Computed values

compound; symmetry; system; method; result
rhombohedral Rb3In4I7; No. 146; H_i; the study of a defect (r²SCAN, against HSE06's band edges); "defect formation energy (DFE) with EF at the center of the band gap, under defect-favoring growth conditions 1.48 eV; H⁺ interstitial formation energy at the valence band edge 0.57 eV"
MgZnO2; Pna21; interstitial H; the study of a defect (r²SCAN, against HSE06's band edges); defect formation energy (DFE) with EF at the center of the band gap, under defect-favoring growth conditions 0.79 eV
Lu2W3O12; R-3c; interstitial Cu; the study of a defect (r²SCAN, against HSE06's band edges); "defect formation energy (DFE) with EF at the center of the band gap, under defect-favoring growth conditions 0.96 eV; E_f(Cu_i) at EF = E_VBM + Eg/2 with μ_Cu at its elemental value 0.96 eV"
cubic MgInF3; No. 221; H_i; the study of a defect (r²SCAN+rVV10, against HSE06's band edges); defect formation energy (DFE) with EF at the center of the band gap, under defect-favoring growth conditions 1.91 eV
triclinic GaC5NH5I3; No. 2; Zn_Ga; the study of a defect (r²SCAN+rVV10, against HSE06's band edges); defect formation energy (DFE) with EF at the center of the band gap, under defect-favoring growth conditions 0.94 eV
rhombohedral CsNdTe2; No. 166; Sb_Te; the study of a defect (r²SCAN+rVV10, against HSE06's band edges, with one trapped carrier's self-interaction removed); defect formation energy (DFE) with EF at the center of the band gap, under defect-favoring growth conditions 0.89 eV
rhombohedral Na2Li2Zn3S5; No. 160; P_S; the study of a defect (r²SCAN, against HSE06's band edges, with one trapped carrier's self-interaction removed); "defect formation energy (DFE) with EF at the center of the band gap, under defect-favoring growth conditions 0.39 eV; E_peak of the acceptor emission 1.75 eV"
orthorhombic SrGa2Se4; No. 70; As_Se; the study of a defect (r²SCAN, against HSE06's band edges); defect formation energy (DFE) with EF at the center of the band gap, under defect-favoring growth conditions 1.11 eV
trigonal Mg2Al2Te2S3; No. 164; Li_Mg; the study of a defect (r²SCAN+rVV10, against HSE06's band edges, with one trapped carrier's self-interaction removed); defect formation energy (DFE) with EF at the center of the band gap, under defect-favoring growth conditions 0.87 eV
orthorhombic KMg2BiTe; No. 58; H_i; the study of a defect (r²SCAN, against HSE06's band edges); defect formation energy (DFE) with EF at the center of the band gap, under defect-favoring growth conditions 1.52 eV
orthorhombic ordered NaTa0.5Nb0.5O2; No. 51; H_i; the study of a defect (r²SCAN+rVV10, against HSE06's band edges); "defect formation energy (DFE) with EF at the center of the band gap, under defect-favoring growth conditions 2.78 eV; H⁺ interstitial formation energy at the valence band edge 1.62 eV"
rhombohedral YSiTe3; No. 148; V_Te; the study of a defect (r²SCAN+rVV10, against HSE06's band edges); defect formation energy (DFE) with EF at the center of the band gap, under defect-favoring growth conditions 2.38 eV